{"formula": "rhombohedral Ti2CN", "sg": "No. 166", "xc": "linear response in r²SCAN", "EPC constant λ": 0.46}